First-principles data

Q: What does PBEsol on r²SCAN+rVV10 geometries give for perovskite BaSnO3 (stress-free, space group Pm-3m, pseudocubic axes a ≤ b ≤ c) (remark: not checked against measurements)?
A: The mean Born effective charge of Ba along a is 2.77 e, the mean Born effective charge of Ba along b is 2.77 e, the mean Born effective charge of Ba along c is 2.77 e, the mean Born effective charge of Sn along a is 4.44 e, the mean Born effective charge of Sn along b is 4.44 e and the mean Born effective charge of Sn along c is 4.44 e.